DFT results

Formula	System	Functional	Remark	Result
hydroxylated (101) face of α-cristobalite SiO2 with 4.9 OH nm⁻² present as single silanols	band of the O-H stretch of hydrogen-bonded OH bonded to Mo (one mode per cell) at the reacting site after the step O-MoOCl3* + H2O → O-MoOCl2(OH)* + HCl (earlier: MoOCl4 binds at O-H and loses Cl as HCl), cell area 1.6 nm²	rev-vdW-DF2	the product may have lower forms	mean length of the stretching bonds 1.009 Å
β-Si3N4(0001) with 6.0 NH2 and 6.0 NH per nm²	band of the Si-N stretch of NH2 bonded to Hf and Si (4 modes per cell) at the reacting site before the step N-HfCl(NH2)2* + NH3 → N-Hf(NH2)3* + HCl (earlier: HfCl4 binds at N-H and loses Cl as HCl, then NH3 replaces the grafted group's Cl with NH2, releasing HCl (twice)), 1.5 nm² cell	PBEsol	-	mean length of the stretching bonds 1.764 Å
slab of Si(001) with an otherwise unterminated 2×1 surface	band of the Si-H stretch of SiH bonded to Ge and two Si (one mode per cell) at the reacting site after the step SiH2* → SiH* + H* (bridging neighbouring atoms of two dimers in one row (Ge and Ge)), cell area 2.4 nm²	PBEsol	the product may have lower forms	mean length of the stretching bonds 1.507 Å
bare Mo(110) surface	band of the W-C stretch of C bonded to three Mo, O and W (one mode per cell) at the reacting site after the step W(CO)6 → W(CO)5* + CO*, cell area 1.1 nm²	r2SCAN+rVV10	the product may have lower forms	mean length of the stretching bonds 2.121 Å; Cartesian force constant between the bond's two atoms (along the bond) 4.6 eV/Å²; share of the named motion in the band 14 %
AlN(10-10), with one NH2 on each top Al and one H on each top N	band of the antisymmetric Hf-N stretch of NH2 bonded to Hf (2 modes per cell) at the reacting site before the step N-H* + N-Hf(NH2)3* → (N)2Hf(NH2)2* + NH3 (earlier: HfCl4 binds at N-H and loses Cl as HCl, then NH3 replaces the grafted group's Cl with NH2, releasing HCl (three times)), 0.9 nm² cell	rev-vdW-DF2	-	mean length of the stretching bonds 2.091 Å
amorphous HfO2 with a surface OH density of 6.7 nm⁻²	band of the O-H stretch of weakly hydrogen-bonded OH bonded to two Hf (the higher in wavenumber of 2 such; 2 modes per cell) at the reacting site after the step O-H* + HfCl4 → O-HfCl3* + HCl, cell area 1.2 nm²	rev-vdW-DF2	one small patch, and a learned potential made the glass; the product may have lower forms	mean length of the stretching bonds 0.975 Å
amorphous InGaZnO4 with a surface OH density of 6.9 nm⁻²	band of the symmetric Si-C stretch of CH3 bonded to Si (one mode per cell) at the reacting site before the step O-H* + O-SiMe2(NMe2)* → (O)2SiMe2* + HNMe2 (earlier: SiMe2(NMe2)2 binds at O-H and loses NMe2 as HNMe2), cell area 1.2 nm²	r2SCAN+rVV10	one small patch, and a learned potential made the glass	mean length of the stretching bonds 1.857 Å; Cartesian force constant between the bond's two atoms (along the bond) 15.3 eV/Å²; share of the named motion in the band 66 %
bare Al(111) surface	band of the C-H stretch of CH bonded to Al and two C (mixed with the C-H stretch of CH bonded to two C; one mode per cell) at the reacting site after the step RuCp2 → Ru(C5H5)* + C5H5*, cell area 1.1 nm²	PBEsol	the product may have lower forms	mean length of the stretching bonds 1.095 Å
Ru(0001), with a quarter layer of O in hcp hollows (2×2)	band of the antisymmetric Ti-O stretch of O bonded to three Ru and Ti (mixed with the Ru-O stretch of O bonded to three Ru and Ti; symmetric Ti-N stretch of N bonded to two C and Ti; one mode per cell) at the reacting site after the step Ti(NMe2)4 → Ti(NMe2)3* + NMe2*, 1.0 nm² cell	rev-vdW-DF2	the product may have lower forms	mean length of the stretching bonds 1.974 Å
bare Ir(111) surface	band of the symmetric Co-C stretch of CH bonded to two C and Co (one mode per cell) at the reacting site after the step CoCp(CO)2 → Co(C5H5)(CO)* + CO*, cell area 1.0 nm²	rev-vdW-DF2	the product may have lower forms	mean length of the stretching bonds 2.076 Å
(2×1)-reconstructed Si0.5Ge0.5(100) surface with each dimer atom capped by a single H	band of the antisymmetric Hf-N stretch of N bonded to two C and Hf (mixed with the rock of CH3 bonded to N; symmetric N-C stretch of CH3 bonded to N; 2 modes per cell) at the reacting site after the step Si-H* + Hf(NMe2)4 → Si-Hf(NMe2)3* + HNMe2, cell area 1.2 nm²	r2SCAN+rVV10	one random arrangement of the alloy; the product may have lower forms	mean length of the stretching bonds 2.006 Å; Cartesian force constant between the bond's two atoms (along the bond) 20.2 eV/Å²; share of the named motion in the band 49 %